According to transition-state theory on r2SCAN+rVV10, the etch step (*O)ZrF3 + HCl(g) → *OH + ZrClF3(g) (HCl breaking the last Zr-O back bond; once the site has reacted with 2 HF; Zr in place of the reacting Si atom; the site also has a dative bond to *OH) on hydroxylated α-cristobalite SiO2(101) (4.9 OH/nm², single silanols) (1.63 nm² cell) (remark: this method missed its lab check on barriers; the products lie above the transition state) has a log base 10 of the number of barrier crossings per second per open site from the gas at 25 °C and 1 Torr of 1.0, a log base 10 of the number of barrier crossings per second per open site from the gas at 250 °C and 1 Torr of 1.4, a log base 10 of the number of barrier crossings per second per open site from the gas at 600 °C and 1 Torr of 1.7, a log10 of the rate constant in s⁻¹ for passage from the adsorbed state through the TS at 25 °C of 5.5, a log10 of the rate constant in s⁻¹ for passage from the adsorbed state through the TS at 250 °C of 8.4 and a log10 of the rate constant in s⁻¹ for passage from the adsorbed state through the TS at 600 °C of 9.9. According to transition-state theory on rev-vdW-DF2//r2SCAN+rVV10, the etch step (*Ge)SiF3 + HF(g) → *GeH + SiF4(g) (HF breaking the last Si-Ge back bond) on H-Ge(111) surface with each top Ge atom singly terminated (1.25 nm² cell) (remark: r2SCAN+rVV10 missed its lab check on barriers) has a log base 10 of the number of barrier crossings per second per open site from the gas at 25 °C and 1 Torr of -16.2, a log base 10 of the number of barrier crossings per second per open site from the gas at 250 °C and 1 Torr of -8.2, a log base 10 of the number of barrier crossings per second per open site from the gas at 600 °C and 1 Torr of -3.8, a log10 of the rate constant in s⁻¹ for passage from the adsorbed state through the TS at 25 °C of -9.7 and a log10 of the rate constant in s⁻¹ for passage from the adsorbed state through the TS at 250 °C of -0.7. According to transition-state theory on r2SCAN+rVV10, the etch step *NH + HF(g) → F (on 1 Ga) + *NH-H (HF splitting its H-F bond) on GaN(10-10), with one OH on each top Ga and one H on each top N (0.99 nm² cell) (remark: not checked against measurements) has a log base 10 of the number of barrier crossings per second per open site from the gas at 250 °C and 1 Torr of -6.1, a log base 10 of the number of barrier crossings per second per open site from the gas at 600 °C and 1 Torr of -2.7, a log10 of the rate constant in s⁻¹ for passage from the adsorbed state through the TS at 25 °C of -16.4, a log10 of the rate constant in s⁻¹ for passage from the adsorbed state through the TS at 250 °C of -3.9 and a log10 of the rate constant in s⁻¹ for passage from the adsorbed state through the TS at 600 °C of 2.7. According to transition-state theory on r2SCAN+rVV10, the etch step (*Si)GeCl3 + Cl(g) → *Si• + GeCl4(g) (Cl• breaking the last Ge-Si back bond, from the Ge side; once the site has reacted with 2 Cl2) on Si0.5Ge0.5(100)-(2×1) with its dimer atoms each bearing one Cl (at a site where one Ge atom starts bonded to Cl at 2.17, Cl at 2.18, Cl at 2.19, Si at 2.53 Å, 1.22 nm² cell) (remark: this method missed its lab check on barriers; a lower path may exist; includes the strain of a crowded layer; one random arrangement of the alloy; semilocal DFT tends to lower or remove radicals' barriers; without the halogen atom's spin-orbit coupling) has a log10 of the rate in s⁻¹ at which a free site reacts over the barrier with the gas at 1 Torr, 25 °C of 2.9, a log10 of the rate in s⁻¹ at which a free site reacts over the barrier with the gas at 1 Torr, 250 °C of 3.5 and a log10 of the rate in s⁻¹ at which a free site reacts over the barrier with the gas at 1 Torr, 600 °C of 3.9. At the transition-state theory on HSE06-D3(BJ)//r2SCAN+rVV10 with a ωB97M-V cluster correction level, the reaction Si4H10(g) → Si2H5* + Si2H5* (dissociative adsorption) at the two atoms of one dimer (bare Si and bare Si) on otherwise H-covered Si(001)-2×1 (2.36 nm² cell) (remark: r2SCAN+rVV10 missed its lab check on barriers; a lower path may exist) shows a decadic logarithm of the rate per available site in 1/s, from the gas phase over the barrier, at 1 Torr and 400 °C of 1.1, a decadic logarithm of the rate per available site in 1/s, from the gas phase over the barrier, at 1 Torr and 600 °C of 0.9, a decadic logarithm of the rate per available site in 1/s, from the gas phase over the barrier, at 1 Torr and 800 °C of 0.9, a decadic logarithm of the rate per available site in 1/s, from the gas phase over the barrier, at 1 Torr and 1000 °C of 0.9, a common logarithm of the rate constant in s⁻¹ for the adsorbed reactant to cross the barrier at 400 °C of 7.7 and a common logarithm of the rate constant in s⁻¹ for the adsorbed reactant to cross the barrier at 600 °C of 9.0. According to transition-state theory on RPBE//r2SCAN+rVV10, the reaction O-H* + GaMe3 → O-GaMe2* + CH4 (first ligand exchange) on hydroxylated m-HfO2(-111) (2.3 terminal OH, 2.3 bridging OH and 2.3 H2O per nm²) (1.31 nm² cell) (remark: r2SCAN+rVV10 missed its lab check on barriers) has a decadic logarithm of the rate per available site in 1/s, from the gas phase over the barrier, at 1 Torr and 100 °C of -9.9, a decadic logarithm of the rate per available site in 1/s, from the gas phase over the barrier, at 1 Torr and 200 °C of -7.9, a decadic logarithm of the rate per available site in 1/s, from the gas phase over the barrier, at 1 Torr and 300 °C of -6.5 and a decadic logarithm of the rate per available site in 1/s, from the gas phase over the barrier, at 1 Torr and 400 °C of -5.5. According to transition-state theory on RPBE//r2SCAN+rVV10, the reaction O-AlMe(OiPr)* + O3 → O-AlMe(OCMe2-OOOH)* (oxidant's insertion; following O-H* + AlMe2(OiPr) → O-AlMe(OiPr)* + CH4; the grafted Al is bonded to one O and one OH of the surface) on hydroxylated α-Al2O3(0001) with 15.3 bridging OH/nm² (1.37 nm² cell) (remark: not checked against measurements; a barrierless path may exist; a higher saddle may lie on the way; a lower path may exist; a spin crossing wasn't calculated; one determinant describes ozone poorly) has a decadic logarithm of the rate per available site in 1/s, from the gas phase over the barrier, at 1 Torr and 200 °C of 1.1, a decadic logarithm of the rate per available site in 1/s, from the gas phase over the barrier, at 1 Torr and 300 °C of 1.3 and a decadic logarithm of the rate per available site in 1/s, from the gas phase over the barrier, at 1 Torr and 400 °C of 1.5. According to transition-state theory on rev-vdW-DF2//r2SCAN+rVV10, the reaction N-SiH2Cl* + H → N-SiH2* + HCl (ligand's removal by a hydrogen atom; following N-H* + SiH2Cl2 → N-SiH2Cl* + HCl; the grafted Si is bonded to one NH of the surface) on β-Si3N4(0001) terminated with 6.0 NH2 and 6.0 NH groups per nm² (1.50 nm² cell) (remark: not checked against measurements; a lower path may exist) has a decadic logarithm of the rate per available site in 1/s, from the gas phase over the barrier, at 1 Torr and 100 °C of 0.3, a decadic logarithm of the rate per available site in 1/s, from the gas phase over the barrier, at 1 Torr and 200 °C of 1.4, a decadic logarithm of the rate per available site in 1/s, from the gas phase over the barrier, at 1 Torr and 300 °C of 2.1, a decadic logarithm of the rate per available site in 1/s, from the gas phase over the barrier, at 1 Torr and 400 °C of 2.6, a common logarithm of the rate constant in s⁻¹ for the adsorbed reactant to cross the barrier at 100 °C of 5.7 and a common logarithm of the rate constant in s⁻¹ for the adsorbed reactant to cross the barrier at 200 °C of 7.2. At the transition-state theory on RPBE//r2SCAN+rVV10 level, the ligand transfer F* + BBr3 → Br* + BFBr2, which hands Br to a top Zr atom (originally bonded to 5 F and 3 O) on fluorine-terminated m-ZrO2(-111) with a F surface density of 18.0 nm⁻² (1.33 nm² cell) (remark: r2SCAN+rVV10 missed its lab check on barriers; a higher saddle may lie on the way; the starting site has a lower form; the surface is metastable, as it has a lower form; this method's largest rise lies between other states) shows a log10 of the rate in s⁻¹ at which a free site reacts over the barrier with the gas at 1 Torr, 150 °C of -17.3, a log10 of the rate in s⁻¹ at which a free site reacts over the barrier with the gas at 1 Torr, 250 °C of -13.8 and a log10 of the rate in s⁻¹ at which a free site reacts over the barrier with the gas at 1 Torr, 350 °C of -11.4.